First-principles data

formula; symmetry; theory; electron effective mass [m_e]
NaGaS2; #122; MN12-SX; 0.29